TM predicts that BaSrCuO3 (space group C2/c) (remark: doubtful: a missing or small moment may come from starting with too little spin, or none) has a calculated band gap of 0.00 eV.
HISS predicts that the (010) surface plane of Sr4SbBr5 (space group C2/m) (t_film = 6.9 Å) has a calculated band gap of 0.99 eV.
HSE06 predicts that the (001) surface plane of IrSbTe (space group P2_13) (t_film = 9.6 Å) has a calculated band gap of 0.62 eV.
HSE06 gives the (110) surface plane of Sr2PdNiAs4 (space group Amm2) (t_film = 7.8 Å) a calculated band gap of 0.00 eV.